Simulation summary

We ran r2SCAN meta-GGA on the (21-1) surface of Sc2O2(SeO3) (space group P21/c) (ending in OSe (out of Sc2OSe) over O, half a plane of O, half a plane of O, O, 2 O, O, 2 Sc (out of Sc2OSe) and Sc2OSe) and found that its surface energy σ is 0.8 J m⁻². When Pt₂Nb(110) surface (space group Immm) (outermost layer Pt2Nb, subsurface Pt2Nb) is calculated with r2SCAN meta-GGA, the surface energy σ is 2.0 J m⁻². We ran r2SCAN meta-GGA on Al₄BaO₇(31-1) surface (space group C2/c) (outermost layer O (out of AlO), subsurface a half layer of O, Al (out of AlO) and O) and found that its surface energy σ is 1.2 J m⁻². We ran r2SCAN meta-GGA on W₃P(101) surface (space group I-42m) (outermost layer a half layer of P, subsurface W) and found that its surface energy σ is 2.5 J m⁻². When GaSrGe(10-14) surface (space group P6₃/mmc) (outermost layer GaGe, subsurface GaGe and 4 Sr) is calculated with r2SCAN meta-GGA, the surface energy σ is 0.6 J m⁻². When the (10-3) surface of VS3 (space group P21/m) (ending in S (out of VS) over S, S, V (out of VS) and VS) is calculated with r2SCAN+rVV10, the surface energy σ is 0.2 J m⁻². We ran r2SCAN meta-GGA on Ti₂P₃O₁₂(10-11) surface (space group R-3c) (outermost layer O (out of TiO), subsurface a half layer of O, P, O, O, Ti (out of TiO) and O) and found that its surface energy σ is 0.9 J m⁻². We ran r2SCAN+rVV10 on the (001) surface of PdSiS3 (space group C2/m) (ending in S over Si) and found that its surface energy σ is 0.1 J m⁻². When RuScBiO₆(10-12) surface (space group P-31c) (outermost layer 2 O, subsurface O) is calculated with r2SCAN meta-GGA, the surface energy σ is 0.6 J m⁻². When double perovskite lanthanum nickel manganite(010) surface (space group P2₁/c) (outermost layer 2 O, subsurface La₂NiMnO₂) is calculated with r2SCAN+U, the surface energy σ is 1.4 J m⁻². When the (010) surface of Mn5Ge2 (space group Ibam) (ending in half a plane of Mn over Mn and Ge) is calculated with r2SCAN meta-GGA, the surface energy σ is 1.4 J m⁻². When the (01-1) surface of CaGeO3 wollastonite (space group P-1) (ending in O over O and O) is calculated with r2SCAN meta-GGA, the surface energy σ is 1.0 J m⁻². When Bi₂SnZr₆(10-10) surface (space group P-62m) (outermost layer Zr, subsurface Bi) is calculated with r2SCAN meta-GGA, the surface energy σ is 1.4 J m⁻². When the (10-1) surface of Mg4Ag2In5 (space group P2/m) (ending in In over Mg) is calculated with r2SCAN meta-GGA, the surface energy σ is 0.7 J m⁻². When the (010) surface of BaPr2NiO5 (space group Immm) (ending in 2 O over BaPr2NiO) is calculated with r2SCAN+U, the surface energy σ is 0.8 J m⁻². When HfLa₂Se₅(100) surface (space group Pnma) (outermost layer HfSe, subsurface 2 Se) is calculated with r2SCAN meta-GGA, the surface energy σ is 0.8 J m⁻².